DFT results

With r2SCAN+rVV10, we obtain for Co substituting for Ir in Ca4Ir (Pm-3m) (1 in 8) a DOS within ~0.4 eV of EF of 0.630 states/eV per atom.

Calculations on neutral Mo on the Nb site (next to 6 Nb and 2 W) in ordered Ta₀.₂₅Nb₀.₇₅W₀.₇₅Mo₀.₂₅ (R3m) (supercell size: 32 atoms) with MS-B86bl yield a DOS within ~0.4 eV of EF of 0.669 states/eV per atom.